| crystal | symmetry | theory | remark | result |
|---|---|---|---|---|
| TiCo2Ni6 | C2/m | r2SCAN | - | m(Ti) -0.37 μB; m(Co) 1.83 μB |
| TlPb2YBr8 | P2/m | r2SCAN+rVV10 | - | computed E_g^dir 3.18 eV; computed band gap with SOC 2.39 eV |
| Ca2MgMoN4 | Pmn2_1 | r2SCAN | - | occupation n_4d per Mo atom 3.8; centre of gravity of the occupied Mo 4d states with respect to the top of the valence band -3.30 eV; occupation n_2p per N atom 4.5; centre of gravity of the occupied N 2p states with respect to the top of the valence band -1.78 eV |
| LaMoMnSi2 | I-4m2 | r2SCAN | - | modulus of the molybdenum nuclear quadrupole coupling e²Qq/h 3.02 MHz; highest NQR transition frequency for Mo 0.906 MHz; electric field gradient (EFG) V_zz at manganese nuclei 3.04 ×10²¹ V/m²; EFG asymmetry (Mn) 0.00; modulus of the manganese nuclear quadrupole coupling e²Qq/h 24.3 MHz; highest NQR transition frequency for Mn 7.28 MHz |
| FeCr2SeS3 | Imm2 | r2SCAN | - | m(Se) -0.12 μB |
| MnGa2S4 | I-4 | r2SCAN | - | hydrostatic pressure coefficient of the energy gap -17.3 meV/GPa; computed dE_g/d ln V 0.77 eV; slope of ln(magnetic moment) vs. ln(volume) 0.05; modulus of hydrostatic compression 44.3 GPa |
| TiTa2W8 | C2/m | r2SCAN | - | L* 79; a* (CIELAB colour) 1; CIE b* 3; chroma (C*_ab) 3 |
| Li3PaNp3S8 | R-3m | r2SCAN shifted to the HSE06 gap | - | n_o(589 nm) 3.45; refractive index along the c axis at 589 nm 2.16 |
| Y3Mn2Fe7 | R-3m | r2SCAN | - | mean Bader charge on yttrium atoms 1.49 e; mean Bader charge on manganese atoms -0.15 e; mean Bader charge on iron atoms -0.60 e |
| Sr6Bi2SbN | P2_1/c | r2SCAN+rVV10 | - | modulus of the antimony nuclear quadrupole coupling e²Qq/h 85.2 MHz; highest NQR transition frequency for Sb 23.1 MHz; electric field gradient (EFG) V_zz at nitrogen nuclei -0.84 ×10²¹ V/m²; EFG asymmetry (N) 0.98; modulus of the nitrogen nuclear quadrupole coupling e²Qq/h 0.414 MHz; highest NQR transition frequency for N 0.412 MHz |
| SrNi3Si2 | P6_3/mmc | r2SCAN | - | average Bader volume per Sr atom 19.0 Å3; average Bader volume per Ni atom 14.2 Å3; average Bader volume per Si atom 16.5 Å3 |
| CdNpMoO6 | P4_2nm | r2SCAN | - | effective mass of electrons 3.10 m_0 |
| Ni3TeSe | P2_1/m | r2SCAN | - | bulk modulus B_0 85 GPa |
| CuMgMn4O8 | P1 | r2SCAN+U | - | modulus of the magnesium nuclear quadrupole coupling e²Qq/h 3.17 MHz; highest NQR transition frequency for Mg 0.907 MHz |
| TaNbMoCr | F-43m | r2SCAN | metallic, and in good metals electrons carry most of the heat | B/G ratio 2.23; v_l 5.26 km s⁻¹; shear sound velocity 2.79 km s⁻¹; average sound velocity 3.11 km s⁻¹; characteristic Debye temperature Θ 369 K; amorphous limit of the lattice thermal conductivity 0.95 W/(m K) |
| C6H8N4O4 | Cc | r2SCAN+rVV10 shifted to the HSE06 gap | - | refractive index n for 589 nm light polarised at 37° to the c axis 1.61; refractive index at 589 nm for light polarized along b 1.82; index of refraction at 589 nm along a principal axis tilted 32° from a 1.90 |